Simulation summary

Si on Ga's site next to interstitial H in zinc-blende GaAs [F-43m] (charge 0) was studied in r2SCAN, where its average partial charge from Bader analysis of 3 arsenic atoms 2.5 Å away from the defect center equals -0.76 e, its average partial charge from Bader analysis of 3 gallium atoms 3.0 Å away from the defect center equals 0.68 e, its average partial charge from Bader analysis of 4 arsenic atoms 3.6 Å away from the defect center equals -0.66 e and its average partial charge from Bader analysis of 5 gallium atoms 4.3 Å away from the defect center equals 0.67 e.